Calculations on Sn substituting for W in WAl5 (P6322) (1 in 8) with r2SCAN yield a density of states within about 0.4 eV of the Fermi level of 0.295 states/eV per atom.
With HSE06, we obtain for Mg substituting for In in Sc3PtAu2In3 (P31m) (1 in 9) a density of states within about 0.4 eV of the Fermi level of 0.383 states/eV per atom.
With r²SCAN+SOC, we obtain for Zr3NbSi4C8 (Pm, #6) a density of states within about 0.4 eV of the Fermi level of 0.218 states/eV per atom.
With HSE06, we obtain for a Sc substitutional (12-fold site) in Cr (elemental chromium) (Pm-3n, #223) (1 in 32) a density of states within about 0.4 eV of the Fermi level of 0.553 states/eV per atom.
With HSE06, we obtain for a neutral B vacancy defect in perovskite-type ScRh3B (35-atom cell) a density of states within about 0.4 eV of the Fermi level of 0.494 states/eV per atom.
With r²SCAN+SOC, we obtain for neutral antisite Rh on the W sublattice (site 2 of 2) in WIr2Rh (Amm2, #38) (32-atom cell) a density of states within about 0.4 eV of the Fermi level of 0.732 states/eV per atom.
Calculations on SrCuMnSe3 (P21/m) with r²SCAN+rVV10 yield a density of states within about 0.4 eV of the Fermi level of 0.451 states/eV per atom, a spin polarisation near the Fermi level of 75.41 % and a largest spin moment on one atom of 4.160 μB.
Calculations on a neutral Si vacancy in Ge6SiC (R3m) (32-atom cell) with LDA yield a density of states within about 0.4 eV of the Fermi level of 0.150 states/eV per atom.
Calculations on Mg12PtIn3 (P4/mmm, #123) with PBEsol yield a density of states within about 0.4 eV of the Fermi level of 0.420 states/eV per atom.
With r2SCAN, we obtain for the neutral H interstitial in Au8In3 (C2/m, #12) (33-atom cell) a density of states within about 0.4 eV of the Fermi level of 0.273 states/eV per atom.
Calculations on TaPd6Zn (P4/mmm, #123) with HSE06 yield a density of states within about 0.4 eV of the Fermi level of 0.249 states/eV per atom.
Calculations on Bi incorporated on the Te sublattice (site 1 of 4) in Pd3SeSTe4 (Cm, #8) (1 in 12) with PBEsol yield a density of states within about 0.4 eV of the Fermi level of 0.457 states/eV per atom.
Calculations on neutral antisite Ir on the Rh sublattice in Y2IrRh (P4/mmm, #123) (32-atom cell) with r2SCAN yield a density of states within about 0.4 eV of the Fermi level of 0.400 states/eV per atom.
Calculations on Ti2CrCo (Fm-3m) with PBEsol yield a density of states within about 0.4 eV of the Fermi level of 1.068 states/eV per atom, a spin polarisation near the Fermi level of -26.59 % and a largest spin moment on one atom of 0.565 μB.
Calculations on Li substituting for Au in Y5Au2Sb (I4/mcm) (1 in 8) with PBEsol yield a density of states within about 0.4 eV of the Fermi level of 0.939 states/eV per atom.
With PBEsol, we obtain for a neutral Ag vacancy in Ba8RhPtAg2 (P2/m) (24-atom cell) a density of states within about 0.4 eV of the Fermi level of 0.697 states/eV per atom.